formula, space group, case, theory, remark, result
the gas-phase protolysis SiHCl2N(CH3)2 + HCl → SiCl3N(CH3)2 + H2, -, -, transition-state theory with Eckart tunneling on PW6B95-D3(BJ)//ωB97X-D3(BJ), the same calculation in ωB97M-V missed its lab check on rates, log₁₀[k∞(100 °C)/(cm³ molec⁻¹ s⁻¹)] -34.0; log₁₀[k∞(200 °C)/(cm³ molec⁻¹ s⁻¹)] -29.7; log₁₀[k∞(300 °C)/(cm³ molec⁻¹ s⁻¹)] -26.8; log₁₀[k∞(400 °C)/(cm³ molec⁻¹ s⁻¹)] -24.8
Mo(HBr)NBr3* dissociation to MoNBr3* + HBr* on β-Mo2N(001) (Mo/N termination), -, -, rev-vdW-DF2, this method missed its lab check; the program warned about an electronic state; no saddle was found on the path, proposed-path barrier height above the adsorbed initial state 0.33 eV
cubic Y2O3, -, "Zr–Zr complex (Zr_Y–Zr_Y), charge-state-specific ground-state geometry", DD-r2SCAN, the pair may not be bound; not checked against measurements, "trace of the relaxation volume tensor for q = +2, EF at the VBM -14.0 Å^3; relaxation volume of the defect with charge +2, electron chemical potential at the CBM -4.6 Å^3; minimum dE_f/dε over defect orientations for biaxial tensile strain in the (001) plane, q = +2, EF at the VBM 131 meV/%; (dE_f/dε_∥)_max over orientations, (001) biaxial strain, tension positive, q = +2, EF = E_VBM 140 meV/%; strain sensitivity of the defect formation energy under [110] uniaxial tensile stress, signed minimum over orientations (q = +2, Fermi level at VBM) 38 meV/%; formation energy change per unit tensile strain under [110] uniaxial stress, highest value over orientations, q = +2, EF at the valence band maximum 68 meV/%"
w-AlN, -, "substitutional Ir impurity at the Al site, total magnetic moment 3 μB for q = -1 and 2 μB for q = -2", HSE06, such values missed their lab check, "lattice relaxation energy in charge state -1, starting from the relaxed structure of charge state -2 0.99 eV; Huang-Rhys parameter for charge state -1, from the relaxed geometry of charge state -2 56; effective vibrational energy ħΩ of the charge -1 state along the -1/-2 configuration coordinate 14 meV; lattice relaxation energy in charge state -2, starting from the relaxed structure of charge state -1 0.90 eV; Huang-Rhys parameter for charge state -2, from the relaxed geometry of charge state -1 40; effective vibrational energy ħΩ of the charge -2 state along the -1/-2 configuration coordinate 18 meV"
gaseous Fe(CO)3(PF3), -, name: tricarbonyl(trifluorophosphine)iron, ωB97M-V//ωB97X-D3(BJ), -, Fe(3d) character of the attached electron's orbital at the anion's equilibrium geometry 52 %; C(2p) character of the attached electron's orbital at the anion's equilibrium geometry 22 %; O(2p) character of the attached electron's orbital at the anion's equilibrium geometry 15 %; contribution from outside the free atoms' occupied shells to the extra electron's orbital in the optimised anion 4 %; √⟨r²⟩ of the excess-electron orbital at the anion's equilibrium structure 1.6 Å
HfN, Fm-3m, "free-standing 0.64 nm thick (110) film, number of atomic layers N = 4", PBEsol + non-self-consistent spin-orbit coupling on rescaled r2SCAN geometries, "functionals differ widely on its moments; run without spin, though it may be magnetic", "electronic density of states at the Fermi energy, N(EF) 0.458 states/(eV atom)"
Ru(CH2CHCH2)2(cod) adsorbed on Ru(0001) precovered with 1.9 CH2CHCH2 per nm², -, "1.59 nm² cell, cod: 1,5-cyclooctadiene", rev-vdW-DF2, -, q_Bader(ads) -0.23 e; adsorbate-induced work function change -0.55 eV; maximum harmonic vibrational wavenumber of the adsorbate 3103 1/cm
reaction Ru(Me-amd)* → Ru(CH3NC(CH3)NCH2)* + H* on Al/Ru-terminated RuAl(110), -, "Me-amd: N,N'-dimethylacetamidinate", harmonic transition-state theory on optB88-vdW//rev-vdW-DF2, the same calculation in rev-vdW-DF2 missed its lab check on barriers, "log₁₀ of the forward rate constant kf (s⁻¹) at 200 °C 5.3; log₁₀ of the forward rate constant kf (s⁻¹) at 300 °C 6.2; log₁₀ of the forward rate constant kf (s⁻¹) at 400 °C 6.8; 300 °C reverse rate constant per site at unit coverages, log10(k/s⁻¹) 4.3"
clean rutile SnO2(110), -, "ordered monolayer of the phosphonic acid C11H26NO3P (R-PO(OH)2 → RPO3H* + H*, R = 11-aminoundecyl, H* on a surface anion)", r2SCAN+rVV10 on rev-vdW-DF2 geometries, "not checked against measurements; sensitive to the slab's thickness; a small difference, which magnifies errors; at one density or more, a proton has passed between the heads, so the equation gives their average form; at one density or more, protons moved, so the layer isn't quite the equation's product", grafting energy per additional molecule between grafting densities of 2.33 and 3.11 nm⁻² (negative = favourable) -3.3 eV
amorphous In-Ga-Zn oxide (In:Ga:Zn = 2:3:1), -, "O atom (bonded to 1 In and 2 Ga; 3.31 Å from the defect) at an O vacancy holding one H (charge -1; as H on metal; the missing O was bonded to 2 In, 1 Ga and 1 Zn; nearest metals In at 1.7 Å, Zn at 2.2 Å, Ga at 2.3 Å, In at 3.1 Å and Ga at 3.4 Å)", r2SCAN, "such values missed their lab check; a learned potential made the glass; it may ionize in a larger cell; metals trap two of the electrons, and in HSE06 such forms are almost never as stable as charge +1", oxygen-17 quadrupolar coupling C_Q 5.82 MHz; ηQ 0.36
monoclinic HfO2, P2_1/c, "W–Sc complex (W_Hf–Sc_Hf), charge +1, atom: W with 7 O at 1.86 to 2.21 Å, part of the defect", HSE06 ΔSCF on r2SCAN geometries, "such values missed their lab check, which had only other elements", W 4f core-level binding energy shift relative to substitutional W on the Hf site in charge state +2 -0.28 eV
ZrHfO4, Pc, "Sr–Mg complex (Sr_Hf–Mg_Hf), polar orthorhombic phase, Hf and Zr in alternate (001) planes, charge -1, spin 1/2, about C1 symmetry, nucleus: Sr with 7 O at 2.32 to 2.49 Å, part of the defect, 3.2 Å from the atom with the most spin", PBEsol on HSE06 geometries, "this charge is never the stable one; the sign means little, as η is near 1", ⁸⁷Sr quadrupolar coupling constant CQ -56.8 MHz
an extra O atom in amorphous Ti60Ni40, -, "in one cell, at the most stable site, with nearby atoms Ti 2.05, Ti 2.07, Ti 2.08, Ti 2.08, Ti 2.20, Ti 2.22 Å away, without zero-point energy", r2SCAN, not checked against measurements; a learned potential made the glass, ΔE_sol per atom from triplet O2(g) at the lowest-energy site -5.84 eV
Mn-segregated Mo(110)/TiN(001) coincidence interface, -, "lowest-energy interstitial site, 1 solute per 0.84 nm², 12:10 surface-cell coincidence, twist 26.2°, TiN strain -1.9% and -4.1%", r2SCAN, "not checked against measurements; an idealized interface, with no sites tried inside the TiN", segregation energy from substitutional solution in bulk molybdenum (negative when the solute is bound) -0.36 eV
bixbyite (Ia-3) In2O3 with a hydroxylated (111) face carrying bridging OH at an areal density of 3.4 nm⁻², -, "reacted Hf(NEtMe)4 (turned into C12H33HfN4 (with H from the slab, on O)), adsorbate coverage of 0.56 per nm²", r2SCAN on r2SCAN+rVV10 geometries, other products may be lower, adsorption-induced vacuum level shift ΔE_vac (relative to the surface without adsorbate) -0.31 eV
hexagonal BN, -, "substitutional Mg impurity at the B site, total magnetic moment 1 μB for q = 0 and 0 μB for q = -1", HISS, "it has rearranged away from the named sites; from an extrapolated curve; such barriers missed their lab check, and real ones can be far lower", "classical h⁺ capture barrier (CCD curve crossing, q_initial = -1) 0.88 eV"
the reaction Co(tmeda)Cl2* → CoCl2* + tmeda* on Si-terminated CoSi2(111) precovered with 8.1 Cl per nm², -, "1.49 nm² cell, tmeda: tetramethylethylenediamine", rev-vdW-DF2, "this method missed its lab check on clean surfaces' barriers; the surface itself rearranges; only an estimate, as no saddle converged", "activation energy (Ea) relative to the adsorbed reactant state 2.27 eV; Ea,app (from the gas-phase reactant) 1.30 eV"
Si₂=O• centre in place of the Si₂=N• dangling bond near the interface of Si2N2O on Si(001), -, 4.6 Å from interface 1 on the amorphous Si2N2O side, r2SCAN, one site in one model; not checked against measurements, "ΔE_pass vs. O2 and N2 molecules, Fermi level at the Si midgap (exothermic < 0) -3.94 eV"
reactant complex of the gas-phase protolysis W((CH3)3CN)2(N(CH3)2)2 + HCOOH → W((CH3)3CN)2(N(CH3)2)(HCOO) + HN(CH3)2, -, singlet spin state, PBE0-D3(BJ)//ωB97X-D3(BJ), not checked against measurements, enthalpy relative to the separated reactants at 298 K -41.4 kJ/mol
gas-phase reaction CoCp(CO) + Si(OH)3(Si(OH)3) → Co(Si(OH)3)2Cp(CO), -, "second reactant: a molecular model of an oxygen vacancy, which is an Si-Si bond; surface modeled: silica", ωB97X-D3(BJ), -, reaction entropy change ΔS at 298 K and a pressure of 1 bar -232.7 J/(mol K); zero-point energy difference (products minus reactants) 16.3 kJ/mol
gaseous In(SiHCl2)F2, -, -, ωB97X-D3(BJ), -, μ 3.93 D
In-Zn-O in the amorphous phase (In:Zn at. ratio 5:1), -, "In atom (neighbours O at 2.07, 2.09, 2.09 and 2.12 Å; nearest metal In at 3.21 Å; 2.21 Å from the defect) at an O vacancy (charge +2; the missing O was bonded to 3 In; nearest metals In at 2.2 Å, In at 2.4 Å, In at 2.7 Å, Zn at 2.9 Å and In at 3.4 Å)", LAK on r2SCAN geometries, "such values missed their lab check, which had only other elements; a learned potential made the glass", ¹¹⁵In quadrupolar coupling constant C_Q 360 MHz; ηQ 0.41
"Ge(OH)3–OGe(OH)3 + H2O (aqueous Ge–O cleavage, GeO2 cluster model)", -, "model with 6 extra explicit waters, reacting associatively in pure water", ωB97M-V/SMD//B3LYP-D4, "this method missed its lab check; in ωB97M-V/SMD it lies below a neighboring minimum, so is no barrier from that side", Gibbs energy ΔG of transition state 2 (transfer of hydrogen) relative to the infinitely separated reactants at 25 °C 28.6 kJ/mol; ΔG‡ for H transfer via TS3 measured from the separated reactants at 25 °C 31.3 kJ/mol
aqueous-phase [Hf(C6H10NO4)(OH)(H2O)2], -, "distorted capped trigonal prismatic, singlet, ligand bound by 2 alcohol O, 1 amine N and 1 carboxyl O; ligand, in any protonation state: bicinate", ωB97M-V/SMD//B3LYP-D4 with no outer waters, -, Hf–H₂O Wiberg bond order (highest value) 0.33
tetragonal (P42/nmc) HfO2 with Gd on 12.5% of the cation sites and compensating vacancies on 3.12% of the O sites, -, "clamped to the polar phase's (111) plane at 0% biaxial strain, in its own lowest orientation, one quasi-random Hf28Gd4O62 cell", PBEsol, "the same calculation in r2SCAN+rVV10 missed its lab check; the tetragonal cell is distorted, and is tetragonal only on average", "orientationally averaged static dielectric constant, clamped cell 33.9; static ε^S33 in the film frame, fourfold axis at ~55° to the film normal 27.8; smallest principal component of the clamped static dielectric tensor 27.4; intermediate principal static dielectric constant (strain-clamped) 30.2; largest principal static relative permittivity ε^S 44.1"
4H-SiC, -, "C self-interstitial neighboring a substitutional vanadium impurity at the Si site, charge-state-specific ground-state geometry", HSE06, the spin is unsure; not checked against measurements, "minimum principal component of the elastic dipole tensor, charge state +1, Fermi level at the valence band maximum (positive for expansion) 17.1 eV; elastic dipole tensor, middle principal component, q = +1, EF at VBM, positive if the defect expands the lattice 17.1 eV; maximum eigenvalue of the elastic dipole tensor Pij for q = +1 and EF = E_VBM (positive = expansive) 19.5 eV"
O* on Rh(211) with 5.6 pre-adsorbed Cl* per nm², -, simulation cell of 1.07 nm² in the surface plane, rev-vdW-DF2, -, smallest bond length between O of the adsorbate and Rh of the surface 1.94 Å
near-surface diffusion of atomic P into the Pd(111) slab, -, "1.7 P atoms per nm², from the lowest-energy adsorption site to the lowest-energy subsurface site at depth ≤ 2.15 Å", rev-vdW-DF2, not checked against measurements, "effective barrier for the overall process, ZPE not included 1.09 eV; change in the energy barrier on including zero-point energy -0.01 eV; preexponential factor A at 300 °C 4.8e+12 s⁻¹"
SiH3N(CH3)2* → N(CH3)2* + SiH3* step on Si-terminated tetragonal-phase WSi2(112) at an W pre-coverage of 18.5 nm⁻², -, simulation cell of 1.24 nm² in the surface plane, rev-vdW-DF2, "this method missed its lab check on clean surfaces' barriers; a pose with a barely broken bond is lower; an adsorbed state may be short-lived; it may split as it lands; the barrier may be too high, as the path starts above the reactants' lowest state; the layer is metastable; further bonds break past the saddle", activation energy (Ea) relative to the adsorbed reactant state 0.94 eV
Al(C2H5)3* ⟶ Al(C2H5)2* + C2H5* on Al/Sc-terminated Al3Sc(111) with an acetylacetonate areal density of 2.5 per nm², -, "2.03 nm² cell, acac: acetylacetonate", r2SCAN+rVV10//rev-vdW-DF2, "the same calculation in rev-vdW-DF2 missed its lab check on clean surfaces' barriers; the layer rearranges into a higher form than its reference, and a lower one may exist; the clean surface's cell may differ in width", "TS energy shift, covered minus clean surface, gas-referenced 0.71 eV"
amorphous In-Ga-Zn oxide (In:Ga:Zn = 3:1:1), -, "Zn atom (neighbours O at 1.92, 1.98 and 1.99 Å; H at 1.63 Å; nearest metal In at 3.15 Å; 1.63 Å from the defect) at interstitial H (charge -1; as H on metal; nearest metals Zn at 1.6 Å, In at 1.9 Å, In at 2.3 Å, Zn at 3.0 Å and Zn at 3.5 Å)", r2SCAN, "not checked against measurements; a learned potential made the glass; usually not the lowest form at this charge; without the cell's charged background, about 0.2 eV higher per unit of positive charge; with the core hole its sign may differ", initial-state chemical shift of the Zn 1s binding energy from its mean in the defect-free film 0.44 eV; initial-state Zn 1s core-level binding energy shift relative to the same atom in the defect-free structure -0.52 eV
tetragonal (P42/nmc) ZrO2 with La on 6.25% of the cation sites and Cl on 3.12% of the anion sites, -, "stress-free, one quasi-random Zr30La2O62Cl2 cell", r2SCAN+rVV10, "not checked against measurements; the tetragonal cell is distorted, and is tetragonal only on average", calculated VBM–CBM gap (counting any defect levels) 4.15 eV